Crystal; Space group; Functional; Calculated band gap [eV]
K₂Be₂SnF₈; R3̄m; HSE06; 5.94